Computed values

1. AlGaCo4Mn2 [P4/mmm]: r2SCAN + SOC magnetocrystalline anisotropy K 0.020 MJ/m³, magneto-crystalline anisotropy energy E_MCA 0.0019 meV per magnetic atom
2. HgIn4As4Se [R3m]: r2SCAN+rVV10 square root of the c-axis mean-square displacement (MSD) of Hg at 298 K 0.150 Å, Hg RMS displacement ⊥ c at 298 K 0.203 Å, square root of the c-axis mean-square displacement (MSD) of In at 298 K 0.123 Å, In RMS displacement ⊥ c at 298 K 0.120 Å, square root of the c-axis mean-square displacement (MSD) of As at 298 K 0.117 Å, As RMS displacement ⊥ c at 298 K 0.113 Å
3. CdAuSr [Pnma]: r2SCAN modulus of the gold nuclear quadrupole coupling e²Qq/h 271 MHz, highest nuclear quadrupole resonance frequency of gold 149 MHz
4. NaCa2OsO6 [P21/c]: r2SCAN EFG V_zz (Os) 19.8 ×10²¹ V/m², Os-site field-gradient asymmetry parameter 0.32, modulus of the osmium nuclear quadrupole coupling e²Qq/h 412 MHz, highest nuclear quadrupole resonance frequency of osmium 209 MHz
5. IrRhVTa [I-4m2]: r2SCAN modulus of the iridium nuclear quadrupole coupling e²Qq/h 22.7 MHz, highest nuclear quadrupole resonance frequency of iridium 12.0 MHz
6. MnRh2Ir [P4/mmm]: r2SCAN EFG V_zz (Rh) -1.07 ×10²¹ V/m², Rh-site field-gradient asymmetry parameter 0.77
7. Au2Ba3P4 [C2/m]: r2SCAN+rVV10 EFG V_zz (Au) 39.1 ×10²¹ V/m², Au-site field-gradient asymmetry parameter 0.15, modulus of the gold nuclear quadrupole coupling e²Qq/h 517 MHz, highest nuclear quadrupole resonance frequency of gold 260 MHz
8. Se-Te-Sb-S glass (28 at.% Te, 24 at.% Sb and 20 at.% S, balance Se): r2SCAN static dielectric constant ε_0 22.476
9. Sr2GeO4 (strontium orthogermanate) [Fddd], aluminum on the germanium site (AlGe), growth conditions most conducive to defect formation: r2SCAN with HSE06 band edges defect formation energy at the valence band maximum (q = 0) 1.18 eV, defect formation energy at the valence band maximum (q = -1) 3.16 eV
10. Al2ZnLa2 [C2/m]: r2SCAN total magnetic moment per atom 0.00 μ_B/atom
11. beta-gold monoselenide [C2/m]: r2SCAN EFG V_zz (Au) -33.8 ×10²¹ V/m², Au-site field-gradient asymmetry parameter 0.49, modulus of the gold nuclear quadrupole coupling e²Qq/h 447 MHz, highest nuclear quadrupole resonance frequency of gold 232 MHz
12. Ga2Cu2Te3Se [C2]: r2SCAN+rVV10 and r2SCAN polaron mass for holes 0.35 m_0
13. AuPd4Rh [C2/m], Au-197 Moessbauer spectrometry: r2SCAN ΔE_Q(Au) -0.13 mm/s, EFG V_zz (Au) -1.25 ×10²¹ V/m², Au-site field-gradient asymmetry parameter 0.07
14. CoF2 (cobalt difluoride) [Pnma]: r2SCAN+U smallest spin wave velocity 1.0 km s⁻¹
15. ZnGexSi1−xAs2 (x = 0.75) [I-42d], random-alloy phase: HSE06 calculated bowing parameter b of the energy gap 0.18 eV
16. HgNa4P2 [R-3m]: r2SCAN+rVV10 EFG V_zz (Hg) -78.7 ×10²¹ V/m², Hg-site field-gradient asymmetry parameter 0.00, modulus of the mercury nuclear quadrupole coupling e²Qq/h 737 MHz, highest nuclear quadrupole resonance frequency of mercury 368 MHz
17. Cs8I3Br4 [C2/m]: r2SCAN+rVV10 enthalpy of formation -1.76 eV/atom
18. 2H-SiC [P63mc]: r2SCAN (remark: signs depend on the cell's orientation) Pockels coefficient r13 0.11 pm/V
19. Fe2CoSi [Pmmm]: r2SCAN + SOC magnetocrystalline anisotropy K 0.0014 MJ/m³, magneto-crystalline anisotropy energy E_MCA 0.0001 meV per magnetic atom
20. Sr2Au4Zn2Ga [I4/mmm]: r2SCAN lowest plasmon energy 4.11 eV, width Δ(ħω) of the transparency band above the plasmon 0.00 eV
21. VRhGe [Pnma]: r2SCAN + SOC m_orb(V) for M ∥ c -0.004 μ_B
22. Sr8AsN4 [F-43m]: r2SCAN+rVV10 enthalpy of formation -0.78 eV/atom
23. CuCd2GaSe4 [I-42m], holes: HSE06 + SOC peak τ-scaled power factor σS²/τ at 300 K 7.7 ×10¹⁰ W/(m K² s), peak τ-scaled power factor σS²/τ at 600 K 27 ×10¹⁰ W/(m K² s), peak τ-scaled power factor σS²/τ at 900 K 48 ×10¹⁰ W/(m K² s)
24. Ga2Na2GeO6 [C2/m], vanadium on the gallium site, growth conditions most conducive to defect formation: r2SCAN with HSE06 band edges defect formation energy with E_F halfway between the VBM and CBM 0.24 eV
25. Ir3Ni [Imm2]: r2SCAN Ni-site field-gradient asymmetry parameter 0.15
26. Ti8CoAg3 [P4/mmm]: r2SCAN + SOC magnetocrystalline anisotropy K -0.0009 MJ/m³, magneto-crystalline anisotropy energy E_MCA -0.0012 meV per magnetic atom
27. Ca3BN3 [P4/mmm]: HSE06 + SOC intrinsic Seebeck coefficient at 600 K with DOS scattering -1035 uV/K
28. film of a-Sr0.9Hf0.1O1.1 on Si: r2SCAN with hybrid band edges (remark: a learned potential made the glass; this method failed its lab check) conduction band offset (CBO, Sr0.9Hf0.1O1.1 relative to Si) 1.198 eV
29. SrAuZnGe2 [I-4m2]: r2SCAN EFG V_zz (Au) -9.36 ×10²¹ V/m², Au-site field-gradient asymmetry parameter 0.00, modulus of the gold nuclear quadrupole coupling e²Qq/h 124 MHz, highest nuclear quadrupole resonance frequency of gold 61.9 MHz
30. rhombohedral lanthanum aluminum oxide [R-3c], vacant aluminum site (VAl): PBE0 (remark: the host may rearrange around v_Al(+2); the host may rearrange around v_Al(+1); a lower state of v_Al(+2) may be missing) (+/2+) double donor level above the valence band 0.97 eV
31. Cu2Sb2Se5 [C2/m]: r2SCAN+rVV10 46 component of the elastic stiffness tensor in Voigt notation -1.6 GPa
32. Ca2TaPt3Ge4 [P-4m2]: r2SCAN EFG V_zz (Ta) 3.68 ×10²¹ V/m²